compound & space group & system & functional & remark & lowest zone-center optical phonon frequency (negative if imaginary) [cm^-1] \\
\hline
Ba2CaO6Te & #225 & external pressure of 6 GPa & PBEsol & doubtful & 12.37 \\